{"compound": "the reaction BI* → B* + I* on Cu(111)", "method": "rev-vdW-DF2", "r(B···I) of the scissile bond in the transition structure [angstrom]": 2.84, "transition-state imaginary-mode wavenumber with immobile slab atoms, sign dropped [cm^-1]": 34, "net Bader charge of the adsorbate at the transition state [e]": -0.23, "zero-point energy contribution to the forward activation barrier [eV]": -0.01}